Compound, System, Functional, "IE of occupied level 1, numbered from the top with degenerate levels merged [eV]"
gaseous ZnMe2(PMe3), name: dimethyl(trimethylphosphine)zinc, G0W0@ωB97X-D3(BJ)//ωB97X-D3(BJ), 8.4